Calculated properties

Crystal  Case  Method  Remark  ΔE_ads relative to the clean surface (positive = weaker adsorption) [eV]
NH2NH adsorbed on a (111) rhodium surface already carrying 1.9 acetylacetonate groups per square nanometer  1.57 nm² cell, acac: acetylacetonate  rev-vdW-DF2  this method missed its lab check on clean surfaces; the clean surface's cell may differ in width  -0.06
Mo((CH3)3CN)2(N(CH3)2)2 adsorbed on Mo(110) precovered with 24.0 B per nm²  1.75 nm² cell  optB88-vdW//rev-vdW-DF2  the same calculation in rev-vdW-DF2 missed its lab check on clean surfaces; the search may have missed a lower arrangement of the layer; it binds differently on the clean surface  0.59